DFT results

crystal, symmetry, case, functional, result
AlPtMo6, "Pm-3, cubic", "ε_[001] = +1%, uniaxial", DFT (PBEsol), volume 15.2 Å^3/atom
Zr2GeO6, "Immm, orthorhombic", -, SevenNet-l3i5 (machine-learned potential), ΔE_f -2.49 eV/atom
PbSi5N8, Pm, -, PET-OMat-S (machine-learned potential), wavenumber of the lowest-lying optical phonon at the Brillouin zone centre (negative if imaginary) 74.25 cm-1
Cu3Au-type Ir3Ta, -, -, vdW-DF-C09, wavenumber of the lowest-lying optical phonon at the Brillouin zone centre (negative if imaginary) 129.7 cm-1